Calculated properties

* MgCuIn [P-62m]: r2SCAN, with faces that a learned potential relaxed and DFT didn't energy of formation of a 5 nm nanocrystal based on surface slabs optimised with an ML potential instead of DFT 0.034 eV atom⁻¹
* CuTe<sub>2</sub>Cl [P2<sub>1</sub>/c]: HSE06 hybrid DFT theoretical smallest direct gap 1.58 eV
* ordered W<sub>0.5</sub>Mo<sub>0.5</sub>C [P-6m2]: r2SCAN meta-GGA total magnetic moment per atom 0.00 μB per atom
* ThOS [P4/nmm]: HSE06 hybrid DFT total magnetic moment per atom 0.00 μB per atom
* TaMo<sub>4</sub> [I4/mmm]: r2SCAN meta-GGA crystallographic density D<sub>x</sub> 11.67 g/cm^3, E<sub>compound</sub> − E<sub>competing</sub> phases -3 meV per atom, E<sub>coh</sub> 6.21 eV atom⁻¹, density of states at the Fermi energy 0.37 per eV per atom
* UHfZr<sub>2</sub>N<sub>4</sub> [R3m]: r2SCAN meta-GGA volume 12.6 Å³/atom
* Re<sub>3</sub>BeAlSi<sub>4</sub> [I4mm]: time-dependent LDA main EELS peak energy (TDDFT) 22.4 eV
* YIrGe<sub>2</sub> [Immm]: r2SCAN meta-GGA volume 18.9 Å³/atom
* BaSn3 [P63/mmc]: DFT (PBE) crystallographic density D<sub>x</sub> 6.32 g/cm^3, E<sub>compound</sub> − E<sub>competing</sub> phases -18 meV per atom, E<sub>coh</sub> 3.32 eV atom⁻¹, density of states at the Fermi energy 0.43 per eV per atom
* RbAlSi<sub>2</sub>O<sub>6</sub> [C222<sub>1</sub>]: DFT (PBEsol) total magnetic moment per atom 0.00 μB per atom
* NaCuAs [P4/nmm]: PBEsol with the coupling to phonons γ 3.76 mJ/(mol K²)
* LuInS2 [R-3m]: HSE06 hybrid DFT theoretical E<sub>g</sub> 1.22 eV
* SrRh4Zn6 [P-6m2], wavelength: 633, thickness: 10: PBEsol, for the best-conducting or the mean polarisation lowest plasmon energy for the most conductive or the average polarisation 12.30 eV
* Cs3AsO4 [Cm]: r2SCAN meta-GGA enthalpy of formation -1.82 eV atom⁻¹; vs observed: Cs3AsO4 (phase not stated): formation enthalpy -1668.5 kJ/mol, or -2.1616 eV/atom (298.15 K)
* NbH3As2O9 [Cc]: r2SCAN, static, by perturbation theory static Kurtz–Perry coefficient d<sub>KP</sub> 4.62 pm/V, static-limit second-order nonlinear coefficient d for identical polarisations at the optimum orientation 8.91 pm/V
* ordered Na<sub>0.5</sub>Li<sub>0.5</sub>Br [Pmc2<sub>1</sub>]: HSE06 hybrid DFT theoretical smallest direct gap 5.60 eV